Simulation summary

According to harmonic transition-state theory on rev-vdW-DF2, decomposition of surface-bound CH to atomic C and H on the silicon-terminated (110) facet of Mo3Si (remark: this method missed its lab check on barriers) has a log₁₀ of the forward rate constant kf (s⁻¹) at 200 °C of 0.4, a log₁₀ of the forward rate constant kf (s⁻¹) at 300 °C of 2.7, a log₁₀ of the forward rate constant kf (s⁻¹) at 400 °C of 4.2 and a log10 of the backward rate constant in site⁻¹ s⁻¹ at 300 °C and unit coverages of 11.2.
According to transition-state theory on r²SCAN+rVV10, the reaction HfCp2Me2 → Hf(C5H5)2Me* + Me* (with further changes of bonds; HfCp2Me2 = bis(cyclopentadienyl)dimethylhafnium) on bare TiSi2(001) in the C54 phase (cell footprint 1.57 nm², gas pressure set to 10 Pa) (remark: this method missed its lab check on sticking probabilities; a lower path may exist; a lower, reacted state exists; other bonds change too; the product can fall back, so it assumes a further step that takes 1 s; the slab has a lower form; with estimated vibrations) has a log10 of the net rate per site in s⁻¹ at 150 °C, for this reaction in the absence of competing ones of -4.0, a log10 of the net rate per site in s⁻¹ at 250 °C, for this reaction in the absence of competing ones of -4.2, a log10 of the net rate per site in s⁻¹ at 350 °C, for this reaction in the absence of competing ones of -5.9 and a log10 of the net rate per site in s⁻¹ at 450 °C, for this reaction in the absence of competing ones of -7.2.
According to PBEsol, the Σ89 (850)[001] symmetric tilt grain boundary in fcc Rh (remark: the same calculation in r2SCAN missed its lab check) has a σGB (grain boundary energy) of 1.766 J/m^2.
At the r2SCAN level, interstitial F at the coincidence interface of Si-terminated NiSi2(111) with Ti-terminated TiN(111) (optimal segregation site, A = 0.88 nm² per solute, coincidence lattice of 7:12 surface meshes, azimuthal rotation 10.9°, TiN strained by -2.8% and -2.8%) (remark: an idealized interface, with no sites tried inside the TiN) shows a d_min(F-Ti) at the F solute of 1.97 Å, a d_min(F-Ni) at the F solute of 2.49 Å, a d_min(F-N) at the F solute of 2.64 Å, a d_min(F-Si) at the F solute of 2.65 Å, a q_Bader of the F solute of -0.83 e and an on-site moment of the F solute by Hirshfeld population analysis of 0.00 μB.
At the RPBE + transition-state theory with r²SCAN vibrations level, interstitial Si (Si_i) in HfSi2 in Cmcm, No. 63 (remark: the same calculation in r2SCAN missed its lab check on diffusion in compounds) shows a log₁₀ of the defect's own diffusivity parallel to c (cm²/s, not multiplied by defect concentration) at 300 °C of -8.0.
At the B2GP-PLYP-D3(BJ)//ωB97X-D3(BJ) level, gas-phase AsH3⁺ formation via e⁻ + HfCl4(AsH3) → HfCl4 + AsH3⁺ + 2e⁻ (remark: not checked against measurements) shows a thermochemical reaction threshold ΔE(0 K) of 10.08 eV.
According to ωB97M-V/SMD//B3LYP-D4 with no outer waters and a literature proton hydration energy, the acid dissociation [CoF2(H2O)4]⁺ ⇌ [CoF2(OH)(H2O)3] + H⁺ in water (remark: this method missed its lab check; the method's mean absolute error on like measurements is 4.1 log units; a closed shell was kept, though an open one is lower) has an acid dissociation constant (pKa) at 25 °C of 1.4 and a standard molar Gibbs energy of reaction at 25 °C of 7.8 kJ/mol.
According to transition-state theory on rev-vdW-DF2//r²SCAN+rVV10, the reaction EtSH → SEt* + H* (by S-H scission; EtSH = ethanethiol) on amorphous Al2O3 with 7.2 OH per nm² (1.11 nm² cell, gas at 10 Pa) (remark: this method missed its lab check on sticking probabilities; one patch of a glass that a learned potential made; the slab has a lower form; with estimated vibrations) has a log k (base 10, k in s⁻¹) for the surface reaction from the adsorbed state at 250 °C of 6.7.
At the harmonic transition-state theory on r²SCAN+rVV10//rev-vdW-DF2 level, cleavage of oxygen from surface-bound MoO2Cl, with MoOCl and O both staying adsorbed, on tetragonal MoSi2(112) terminated by silicon (remark: the same calculation in rev-vdW-DF2 missed its lab check on barriers; the surface itself rearranges; the saddle has no imaginary mode on a rigid slab) shows a log₁₀ of the forward rate constant kf (s⁻¹) at 200 °C of 1.4, a log₁₀ of the forward rate constant kf (s⁻¹) at 300 °C of 3.4 and a log₁₀ of the forward rate constant kf (s⁻¹) at 400 °C of 4.7.
According to HSE06-D3(BJ)//r²SCAN+rVV10, the reaction In(CH3)3(g) → In(CH3)2* + CH3* (dissociative adsorption; In(CH3)2 goes to the N rest atom and CH3 to the Al adatom) at an adatom and the nearest rest atom (bare Al and bare N) on clean AlN(000-1)-(2×2) surface with Al adatoms (1.00 nm² surface cell) (remark: not checked against measurements) has a reaction energy relative to the separated reactants, product at the best site found of -2.68 eV.
At the r²SCAN-D4//PBE0-D3(BJ) level, the gas-phase reaction SeH(SiH3) → SeH + SiH3 shows a bond dissociation enthalpy at 298 K of 306.3 kJ/mol.
According to harmonic transition-state theory on RPBE//rev-vdW-DF2, the reaction Ru(acac)2(CO)* → Ru(acac)(CO)* + acac* on Ru(0001) (acac: acetylacetonate) has a log₁₀ of the forward rate constant kf (s⁻¹) at 200 °C of 10.6, a log₁₀ of the forward rate constant kf (s⁻¹) at 300 °C of 11.0, a log₁₀ of the forward rate constant kf (s⁻¹) at 400 °C of 11.3 and a log10 of the backward rate constant in site⁻¹ s⁻¹ at 300 °C and unit coverages of 2.1.
At the TASK on r²SCAN geometries level, Bi-substituted 3C-SiC (F-43m) at a doping level of 1.8×10²¹ atoms/cm³ (3.7% of C lattice positions) (neutral dopants in a periodic supercell, undoped r2SCAN lattice parameters, without SOC) (remark: the same calculation in HSE06 missed its lab check) shows a theoretical bandgap shift of the undoped host with the same number of added electrons and a uniform compensating background of -0.053 eV, a m*_opt (undoped host + jellium, same electron concentration) of 0.354 m0 and an unscreened plasma frequency of the undoped host with the same number of electrons in a jellium background of 2.64 eV.
According to scalar-relativistic r²SCAN, a two-atom system of uncharged P and Pd in free space (lowest-energy state found, separate α and β spatial orbitals) has a N↑ − N↓ at 2 Å separation of 3.
At the HISS level, Cl_O in low-density a-InGaZnO4 (5.53 g/cm³) (nearest neighbors of the original O atom: Ga (1.86 Å), Zn (1.94 Å), In (2.32 Å), In (2.40 Å), EF = EC, vs. ½Cl2 and ½O2) (remark: a learned potential made the glass; not checked against measurements; one site in one model; the ion has left its site, so it's more like an interstitial near a neutral vacancy; includes a lasting rearrangement of the glass) shows a defect formation energy, q = -1 of 2.49 eV.
At the PBEsol level, TiO2 anatase ((101) film biaxially strained by -2%, C2/m structure, indexed on the parent anatase cell, single domain, clamped at constant strain, 0 K) (remark: the same calculation in r2SCAN+rVV10 missed its lab check) shows an isotropic average of the static dielectric tensor of 47.5, a static εr perpendicular to the film surface of 70.2, a static dielectric constant ε0 in the a direction of 70.5, a zero-frequency dielectric constant for E ∥ b of 44.5 and a static k value in the c direction of 27.5.